First-principles data

With DFT (LDA), we obtain for Sc2Ge2SeS4 (P3m1, No. 156) (remark: doubtful: the cell and its end members may not have kept one structure) an energy of mixing ΔE_mix (reference states: Sc2Ge2Se5 and Sc2Ge2S5, both in space group P-3m1) of 13.50 meV per atom.